r2SCAN+U+rVV10 shifted to the HSE06 gap gives KMnSnCl5 (C2/c) an E_onset (direct absorption, α = 1/μm) of 4.01 eV, a calculated E_onset − Eg of 0.13 eV, an E_onset (direct absorption, α = 10/μm) of 4.20 eV, an α at 589 nm (direct transitions only) of 0.00 per μm and a theoretical maximum power conversion efficiency of a 0.5 μm thick solar cell from direct absorption of 0.0 %. r2SCAN shifted to the HSE06 gap predicts that Mg3ZnO4 (R-3m) has an E_onset (direct absorption, α = 1/μm) of 5.66 eV, a calculated E_onset − Eg of 0.47 eV, an E_onset (direct absorption, α = 10/μm) of 6.16 eV, an α at 589 nm (direct transitions only) of 0.00 per μm and a theoretical maximum power conversion efficiency of a 0.5 μm thick solar cell from direct absorption of 0.0 %.